DFT results

Crystal  Space group  Case  Functional  Remark  Result
CaAg₂Ge₂  No. 139  (101) single crystal, transport along [010], fully diffuse surface scattering (p = 0)  r²SCAN + a Boltzmann size-effect model  not checked against measurements; its bulk resistivity comes from a calculation that missed its lab check  electrical resistivity at T = 295 K for a square cross-section interconnect line with 5 nm width 50.9 μΩ·cm; electrical resistivity at T = 295 K for a square cross-section interconnect line with 10 nm width 32.2 μΩ·cm; electrical resistivity at T = 295 K for a square cross-section interconnect line with 20 nm width 22.7 μΩ·cm
C40 TaSi₂  -  single-crystalline, specularity parameter p = 0, average over crystal orientations  RPBE + a Boltzmann size-effect model  not checked against measurements; its bulk resistivity comes from a calculation that missed its lab check  electrical resistivity at T = 295 K for a square cross-section interconnect line with 5 nm width 78.5 μΩ·cm; electrical resistivity at T = 295 K for a square cross-section interconnect line with 10 nm width 57.2 μΩ·cm; electrical resistivity at T = 295 K for a square cross-section interconnect line with 20 nm width 46.4 μΩ·cm; electrical resistivity at T = 295 K for a square cross-section interconnect line with 50 nm width 40.0 μΩ·cm
CaCu5-type YCu₅  -  (101̄1) single crystal, in-plane transport perpendicular to [1̄21̄0], fully diffuse surface scattering (p = 0)  r²SCAN + a Boltzmann size-effect model  not checked against measurements; its bulk resistivity comes from a calculation that missed its lab check  electrical resistivity at T = 295 K for a square cross-section interconnect line with 5 nm width 32.4 μΩ·cm; electrical resistivity at T = 295 K for a square cross-section interconnect line with 10 nm width 20.2 μΩ·cm; electrical resistivity at T = 295 K for a square cross-section interconnect line with 20 nm width 14.2 μΩ·cm
YNi₂Si₂  No. 139  (100) single crystal, in-plane transport perpendicular to [010], fully diffuse surface scattering (p = 0)  r²SCAN + a Boltzmann size-effect model  not checked against measurements; its bulk resistivity comes from a calculation that missed its lab check  electrical resistivity at T = 295 K for a square cross-section interconnect line with 5 nm width 23.5 μΩ·cm; electrical resistivity at T = 295 K for a square cross-section interconnect line with 10 nm width 17.8 μΩ·cm; electrical resistivity at T = 295 K for a square cross-section interconnect line with 20 nm width 14.7 μΩ·cm
L12 NbRu₃  -  (001) single crystal, transport along [100], fully diffuse surface scattering (p = 0)  r²SCAN + a Boltzmann size-effect model  not checked against measurements; its bulk resistivity comes from a calculation that missed its lab check  electrical resistivity at T = 295 K for a square cross-section interconnect line with 5 nm width 23.1 μΩ·cm; electrical resistivity at T = 295 K for a square cross-section interconnect line with 10 nm width 18.0 μΩ·cm; electrical resistivity at T = 295 K for a square cross-section interconnect line with 20 nm width 15.4 μΩ·cm
Heusler Ni2HfAl  Fm-3m  averaged over orientations, single crystal with fully diffuse surfaces  PBEsol + a Boltzmann size-effect model  not checked against measurements; its bulk resistivity comes from a calculation that missed its lab check  electrical resistivity at T = 295 K for a square cross-section interconnect line with 5 nm width 55.6 μΩ·cm; electrical resistivity at T = 295 K for a square cross-section interconnect line with 10 nm width 45.2 μΩ·cm; electrical resistivity at T = 295 K for a square cross-section interconnect line with 20 nm width 40.2 μΩ·cm; electrical resistivity at T = 295 K for a square cross-section interconnect line with 50 nm width 37.4 μΩ·cm
tetragonal YC₂  -  (110) single crystal, transport along [11̄1], fully diffuse surface scattering (p = 0)  r²SCAN + a Boltzmann size-effect model  not checked against measurements; its bulk resistivity comes from a calculation that missed its lab check  electrical resistivity at T = 295 K for a square cross-section interconnect line with 5 nm width 31.6 μΩ·cm; electrical resistivity at T = 295 K for a square cross-section interconnect line with 10 nm width 22.1 μΩ·cm; electrical resistivity at T = 295 K for a square cross-section interconnect line with 20 nm width 17.4 μΩ·cm
PtAg3  Pm-3m  averaged over orientations, single crystal with fully diffuse surfaces  PBEsol + a Boltzmann size-effect model  not checked against measurements; its bulk resistivity comes from a calculation that missed its lab check  electrical resistivity at T = 295 K for a square cross-section interconnect line with 5 nm width 22.3 μΩ·cm; electrical resistivity at T = 295 K for a square cross-section interconnect line with 10 nm width 12.6 μΩ·cm; electrical resistivity at T = 295 K for a square cross-section interconnect line with 20 nm width 7.68 μΩ·cm; electrical resistivity at T = 295 K for a square cross-section interconnect line with 50 nm width 4.64 μΩ·cm
hexagonal PtPb  -  single-crystalline, specularity parameter p = 0, average over crystal orientations  RPBE + a Boltzmann size-effect model  not checked against measurements; its bulk resistivity comes from a calculation that missed its lab check  electrical resistivity at T = 295 K for a square cross-section interconnect line with 5 nm width 47.4 μΩ·cm; electrical resistivity at T = 295 K for a square cross-section interconnect line with 10 nm width 35.0 μΩ·cm; electrical resistivity at T = 295 K for a square cross-section interconnect line with 20 nm width 28.8 μΩ·cm; electrical resistivity at T = 295 K for a square cross-section interconnect line with 50 nm width 25.3 μΩ·cm
C54-TiSi₂  -  top-surface normal (101), J in the surface plane, J ⊥ [101̄], single crystal, p = 0, cell setting a < b < c  r²SCAN + a Boltzmann size-effect model  not checked against measurements; its bulk resistivity comes from a calculation that missed its lab check  electrical resistivity at T = 295 K for a square cross-section interconnect line with 5 nm width 30.6 μΩ·cm; electrical resistivity at T = 295 K for a square cross-section interconnect line with 10 nm width 20.7 μΩ·cm; electrical resistivity at T = 295 K for a square cross-section interconnect line with 20 nm width 15.7 μΩ·cm
Re₂C  No. 194  (0001) single crystal, transport along [112̄0], fully diffuse surface scattering (p = 0)  r²SCAN + a Boltzmann size-effect model  not checked against measurements; its bulk resistivity comes from a calculation that missed its lab check  electrical resistivity at T = 295 K for a square cross-section interconnect line with 5 nm width 42.4 μΩ·cm; electrical resistivity at T = 295 K for a square cross-section interconnect line with 10 nm width 26.5 μΩ·cm; electrical resistivity at T = 295 K for a square cross-section interconnect line with 20 nm width 18.5 μΩ·cm
β-WB  No. 63  single-crystalline, specularity parameter p = 0, average over crystal orientations  PBEsol + a Boltzmann size-effect model  not checked against measurements; its bulk resistivity comes from a calculation that missed its lab check  electrical resistivity at T = 295 K for a square cross-section interconnect line with 5 nm width 27.7 μΩ·cm; electrical resistivity at T = 295 K for a square cross-section interconnect line with 10 nm width 20.3 μΩ·cm; electrical resistivity at T = 295 K for a square cross-section interconnect line with 20 nm width 16.6 μΩ·cm; electrical resistivity at T = 295 K for a square cross-section interconnect line with 50 nm width 14.5 μΩ·cm
Heusler Cu₂ScAl  -  (111) single crystal, in-plane transport perpendicular to [101̄], fully diffuse surface scattering (p = 0)  r²SCAN + a Boltzmann size-effect model  not checked against measurements; its bulk resistivity comes from a calculation that missed its lab check  electrical resistivity at T = 295 K for a square cross-section interconnect line with 5 nm width 39.4 μΩ·cm; electrical resistivity at T = 295 K for a square cross-section interconnect line with 10 nm width 26.3 μΩ·cm; electrical resistivity at T = 295 K for a square cross-section interconnect line with 20 nm width 19.5 μΩ·cm
B2 PdAl  -  (110) single crystal, transport along [001], fully diffuse surface scattering (p = 0)  r²SCAN + a Boltzmann size-effect model  not checked against measurements; its bulk resistivity comes from a calculation that missed its lab check  electrical resistivity at T = 295 K for a square cross-section interconnect line with 5 nm width 24.4 μΩ·cm; electrical resistivity at T = 295 K for a square cross-section interconnect line with 10 nm width 16.5 μΩ·cm; electrical resistivity at T = 295 K for a square cross-section interconnect line with 20 nm width 12.1 μΩ·cm
NiAs-type PtBi  -  single-crystalline, specularity parameter p = 0, average over crystal orientations  r²SCAN + spin-orbit coupling + a Boltzmann size-effect model  not checked against measurements; its bulk resistivity comes from a calculation that missed its lab check  electrical resistivity at T = 295 K for a square cross-section interconnect line with 5 nm width 37.8 μΩ·cm; electrical resistivity at T = 295 K for a square cross-section interconnect line with 10 nm width 26.5 μΩ·cm; electrical resistivity at T = 295 K for a square cross-section interconnect line with 20 nm width 20.9 μΩ·cm; electrical resistivity at T = 295 K for a square cross-section interconnect line with 50 nm width 17.7 μΩ·cm
L10 PtZn  No. 123  (001) single crystal, transport along [100], fully diffuse surface scattering (p = 0)  r²SCAN + a Boltzmann size-effect model  not checked against measurements; its bulk resistivity comes from a calculation that missed its lab check  electrical resistivity at T = 295 K for a square cross-section interconnect line with 5 nm width 35.5 μΩ·cm; electrical resistivity at T = 295 K for a square cross-section interconnect line with 10 nm width 20.0 μΩ·cm; electrical resistivity at T = 295 K for a square cross-section interconnect line with 20 nm width 11.9 μΩ·cm
ordered Mg₀.₅Zn₀.₅Ag  No. 225  single-crystalline, specularity parameter p = 0, average over crystal orientations  r²SCAN + a Boltzmann size-effect model  not checked against measurements; its bulk resistivity comes from a calculation that missed its lab check  electrical resistivity at T = 295 K for a square cross-section interconnect line with 5 nm width 21.8 μΩ·cm; electrical resistivity at T = 295 K for a square cross-section interconnect line with 10 nm width 13.3 μΩ·cm; electrical resistivity at T = 295 K for a square cross-section interconnect line with 20 nm width 8.89 μΩ·cm; electrical resistivity at T = 295 K for a square cross-section interconnect line with 50 nm width 6.28 μΩ·cm
Ti₂InC  No. 194  single-crystalline, specularity parameter p = 0, average over crystal orientations  r²SCAN + spin-orbit coupling + a Boltzmann size-effect model  not checked against measurements; its bulk resistivity comes from a calculation that missed its lab check  electrical resistivity at T = 295 K for a square cross-section interconnect line with 5 nm width 102 μΩ·cm; electrical resistivity at T = 295 K for a square cross-section interconnect line with 10 nm width 60.9 μΩ·cm; electrical resistivity at T = 295 K for a square cross-section interconnect line with 20 nm width 40.1 μΩ·cm; electrical resistivity at T = 295 K for a square cross-section interconnect line with 50 nm width 27.8 μΩ·cm
YNi₄Si  No. 65  (100) top surface, current along [001], single crystal, fully diffuse surfaces, setting with a < b  r²SCAN + a Boltzmann size-effect model  not checked against measurements; its bulk resistivity comes from a calculation that missed its lab check  electrical resistivity at T = 295 K for a square cross-section interconnect line with 5 nm width 34.5 μΩ·cm; electrical resistivity at T = 295 K for a square cross-section interconnect line with 10 nm width 24.6 μΩ·cm; electrical resistivity at T = 295 K for a square cross-section interconnect line with 20 nm width 19.6 μΩ·cm
ordered PtCd₀.₅Zn₀.₅  No. 123  (001) single crystal, in-plane transport perpendicular to [100], fully diffuse surface scattering (p = 0)  r²SCAN + a Boltzmann size-effect model  not checked against measurements; its bulk resistivity comes from a calculation that missed its lab check  electrical resistivity at T = 295 K for a square cross-section interconnect line with 5 nm width 36.3 μΩ·cm; electrical resistivity at T = 295 K for a square cross-section interconnect line with 10 nm width 20.4 μΩ·cm; electrical resistivity at T = 295 K for a square cross-section interconnect line with 20 nm width 12.1 μΩ·cm
NbRh  Pmma  (001) top surface, current in that plane and perpendicular to [010], single crystal with fully diffuse surfaces  PBEsol + a Boltzmann size-effect model  not checked against measurements; its bulk resistivity comes from a calculation that missed its lab check; the lattice has imaginary phonons at 295 K in one or more functionals  electrical resistivity at T = 295 K for a square cross-section interconnect line with 5 nm width 71.6 μΩ·cm; electrical resistivity at T = 295 K for a square cross-section interconnect line with 10 nm width 60.1 μΩ·cm; electrical resistivity at T = 295 K for a square cross-section interconnect line with 20 nm width 54.4 μΩ·cm
Cd₃In  No. 221  (111) single crystal, in-plane transport perpendicular to [101̄], fully diffuse surface scattering (p = 0)  PBEsol + a Boltzmann size-effect model  not checked against measurements; its bulk resistivity comes from a calculation that missed its lab check; the lattice has imaginary phonons at 295 K in one or more functionals  electrical resistivity at T = 295 K for a square cross-section interconnect line with 5 nm width 23.6 μΩ·cm; electrical resistivity at T = 295 K for a square cross-section interconnect line with 10 nm width 15.7 μΩ·cm; electrical resistivity at T = 295 K for a square cross-section interconnect line with 20 nm width 11.6 μΩ·cm
CaPd2P2  I4/mmm  (111) top surface, current along [1-10], single crystal with fully diffuse surfaces  r²SCAN + a Boltzmann size-effect model  not checked against measurements; its bulk resistivity comes from a calculation that missed its lab check  electrical resistivity at T = 295 K for a square cross-section interconnect line with 5 nm width 68.8 μΩ·cm; electrical resistivity at T = 295 K for a square cross-section interconnect line with 10 nm width 50.3 μΩ·cm; electrical resistivity at T = 295 K for a square cross-section interconnect line with 20 nm width 40.6 μΩ·cm
LuPdIn  No. 189  (0001) single crystal, transport along [112̄0], fully diffuse surface scattering (p = 0)  r²SCAN + a Boltzmann size-effect model  not checked against measurements; its bulk resistivity comes from a calculation that missed its lab check; the phonons aren't converged  electrical resistivity at T = 295 K for a square cross-section interconnect line with 5 nm width 93.1 μΩ·cm; electrical resistivity at T = 295 K for a square cross-section interconnect line with 10 nm width 74.7 μΩ·cm; electrical resistivity at T = 295 K for a square cross-section interconnect line with 20 nm width 65.1 μΩ·cm